LaSn₂Bi [P4/mmm, #123]
functional: r²SCAN
density: 8.36 g/cm³
energy above competing phases: 108 meV/atom
cohesive energy: 3.73 eV/atom
states at Fermi level: 0.58 per eV per atom

PdHgPb [F4̄3m, #216]
functional: r²SCAN
calculated band gap: 0.00 eV

TlPbCl₃ [R3c, #161]
functional: r2SCAN+rVV10
density: 5.54 g/cm³
energy above competing phases: 59 meV/atom
cohesive energy: 3.20 eV/atom

Sc₃RuC₄ [Immm, #71]
functional: LDA
calculated band gap: 0.00 eV